compound  space group  system  theory  remark  result
the gas-phase dissociative electron attachment e⁻ + CCl3Br → CCl2Br + Cl⁻  -  -  PBE0-D3(BJ)//ωB97X-D3(BJ)  not checked against measurements  thermodynamic energy threshold E_thr at 0 K -0.74 eV
Ru_3 supported on single-layer h-BN  -  lowest-energy geometry found, no chemical reaction with the support  r²SCAN+rVV10  this method missed its lab check  binding energy per atom relative to isolated adatoms (positive = bound) 1.76 eV; dissociation energy for loss of one atom as an isolated adatom 3.10 eV; energy per metal atom referenced to the bulk phase of the metal 4.02 eV; Eb = (E_slab + n E_atom − E_cluster/slab)/n 2.65 eV
gaseous Si(OMe)3(OtBu)  -  name: (tert-butoxy)trimethoxysilane  binary-encounter-Bethe (BEB) theory on Hartree-Fock orbitals with an ωB97M-V threshold  not checked against measurements  total electron impact ionisation cross-section at 12 eV 0.185 Å²; total electron impact ionisation cross-section at 15 eV 1.70 Å²; total electron impact ionisation cross-section at 20 eV 6.70 Å²; total electron impact ionisation cross-section at 30 eV 15.4 Å²; total electron impact ionisation cross-section at 50 eV 23.6 Å²; total electron impact ionisation cross-section at 70 eV 26.0 Å²
Si-terminated hexagonal MoSi2(10-11) with adsorbed HCl  -  -  rev-vdW-DF2  some starts fell apart, so it may be short-lived  zero-point energy change on adsorption (ΔZPE) 0.02 eV; net adsorbate charge (Bader partitioning of the electron density) -0.07 e; work function change upon adsorption at one adsorbate per 1.07 nm² 0.28 eV; top harmonic vibrational frequency of the adsorbed species 2561 1/cm
amorphous InGaZnO4  -  O atom (bonded to 1 In, 1 Ga and 2 Zn; 2.98 Å from the defect) at an O vacancy holding one H (charge -1; as H on metal; the missing O was bonded to 1 In and 2 Zn; nearest metals Zn at 1.9 Å, In at 2.2 Å, Zn at 2.4 Å, Ga at 3.0 Å and Zn at 3.5 Å)  HSE06 on r²SCAN geometries  such values missed their lab check; a learned potential made the glass; metals trap two of the electrons, and in HSE06 such forms are almost never as stable as charge +1  electric quadrupole coupling constant C_Q of the O-17 nucleus 3.52 MHz
hydroxylated monoclinic ZrO2(-111) (4.5 bridging OH per nm²) with adsorbed CF  -  molecular adsorbate, areal density 0.75 nm⁻²  r²SCAN+rVV10  at best metastable, as a reacted form is lower in r2SCAN+rVV10; a bond of the surface opens  surface deformation energy 3.40 eV; deformation energy of the adsorbate 0.22 eV; interaction energy of the deformed adsorbate and surface -5.57 eV; nonlocal correlation contribution to the adsorption energy (dispersion) -0.10 eV; ΔE_ZPE on adsorption 0.11 eV; top harmonic vibrational wavenumber of the adsorbate 1190 1/cm
an isolated pair of neutral Ne and Cr atoms  -  lowest electronic state found, spin-unrestricted  scalar-relativistic r²SCAN  -  expectation value of the S² operator with the atoms 0.125 Å apart 2.14; expectation value of the S² operator with the atoms 0.15 Å apart 6.00; expectation value of the S² operator with the atoms 0.2 Å apart 2.01; expectation value of the S² operator with the atoms 0.25 Å apart 2.00; expectation value of the S² operator with the atoms 0.3 Å apart 2.01; expectation value of the S² operator with the atoms 0.35 Å apart 2.04
m-phase ZrO2 (P21/c) with a titanium content of 12.5% of all cations  -  in-plane cell vectors of the polar phase's (001) plane scaled by +2% biaxial strain, own orientation of lowest energy, one special quasi-random Zr28Ti4O64 cell  DFT-LDA  not checked against measurements  smallest pseudocubic lattice constant 5.069 Å; pseudocubic lattice parameter bpc, with apc ≤ bpc ≤ cpc 5.071 Å; longest pseudocubic lattice parameter 5.289 Å
gaseous Fe(CO)3(OH2)⁻  -  doublet, in loosely held pieces, anion of: aquatricarbonyliron  ωB97M-V//ωB97X-D3(BJ)  a ground state's spin is unsure  ΔEel(doublet → quartet) 0.39 eV
IrCl(ads) → Ir(ads) + Cl(ads) on mixed Al/Ir-terminated IrAl(110)  -  -  rev-vdW-DF2  -  Ir-Cl bond length in the transition state (breaking bond) 3.01 Å; ν‡ (magnitude of the imaginary frequency, fixed slab) 75 1/cm; net QTAIM charge on the adsorbate in the transition state -1.54 e; ZPVE correction to the forward barrier height -0.01 eV
α-quartz SiO2  P3221  interstitial Cu, net spin 1 μB at charge 0 and 0 μB at charge -1, in a metastable form at charge -1  HISS  one charge is never the lowest (negative U); such values missed their lab check  vertical emission energy for radiative electron capture at charge state 0 0.64 eV; Franck-Condon photoionization energy for electron release from charge -1 3.93 eV; vertical emission energy for radiative capture of a hole by the defect in charge state -1 5.05 eV; vertical absorption energy for exciting a valence band electron to the defect at charge 0 8.33 eV
H-covered silicon (001) surface with 2×1 periodicity, apart from the reaction site, containing one Sb atom in the nearest like top-layer site not bonded to the reaction site  -  reaction SiHCl3(g) → SiHCl2* + Cl* (dissociative adsorption) at the two atoms of one dimer (bare Si and bare Si), no Sb–H bond, A = 2.36 nm²  transition-state theory on rev-vdW-DF2//r²SCAN+rVV10  r2SCAN+rVV10 missed its lab check on barriers  log10 of the rate constant in s⁻¹ from the adsorbed state at 800 °C 10.9; log10 of the rate constant in s⁻¹ from the adsorbed state at 1000 °C 11.0
Hf-site Zn near the a-HfO2/a-InGaZn4O7 interface  -  1.0 Å deep in the a-HfO2 layer measured from interface 1, bonded to 5 O  DFT (r2SCAN)  one site in one model; shallow levels aren't counted  thermodynamically stable charge state with EF at the valence band maximum of amorphous InGaZn4O7 2 e; stable charge state at the CBM of amorphous InGaZn4O7 -2 e
amorphous In-Ga-O with In:Ga = 3:1  -  O atom (bonded to 3 In; 3.21 Å from the defect) at interstitial H (charge -1; as a hydroxyl; nearest metals In at 2.6 Å, In at 2.7 Å, In at 2.8 Å, In at 2.9 Å and In at 3.1 Å)  DFT (r2SCAN)  such values missed their lab check; a learned potential made the glass; it may ionize in a larger cell; metals trap two of the electrons, and in HSE06 such forms are almost never as stable as charge +1  electric quadrupole coupling constant C_Q of the O-17 nucleus 5.20 MHz; quadrupolar asymmetry parameter ηQ 0.59
bare (111)-oriented silver surface  -  ordered monolayer of the phosphonic acid C10H6F17O3P (R-PO(OH)2 → RPO3H* + ½ H2, R = 1H,1H,2H,2H-perfluorodecyl), 2.32 molecules per square nanometre, with 1 in the computational cell  rev-vdW-DF2  not checked against measurements  average reaction energy per adsorbate (uncoated surface and gas as reference, negative = favourable) -1.63 eV; ΔE_rxn per unit area (vs uncoated surface + gas, negative if exothermic) -3.8 eV/nm²; work function of the bare surface 4.78 eV
(Zn, Hf) co-doped layered hexagonal GaN with 12.5% Zn and 12.5% Hf on the cation sites, layers held flat  -  cell and ions relaxed to zero stress, single Ga36Zn6Hf6N48 SQS cell  DFT (r2SCAN)  not checked against measurements  relative energy (wurtzite phase = 0) 320.2 meV per formula unit